ordered Hf0.5Zr0.5O2 (No. 7), Si atom occupying a Hf lattice site (Si_Hf), polar orthorhombic phase, Hf and Zr in alternate (001) planes, charge +1, spin 1/2, about C1 symmetry, nucleus: Zr with 7 O at 2.03 to 2.27 Å, 3.73 Å from the atom with the most spin
functional: DFT-HSE06
remark: the isotropic part lacks core polarization
anisotropic component (A∥ − A_iso)/2 of the ⁹¹Zr hyperfine tensor: -0.37 MHz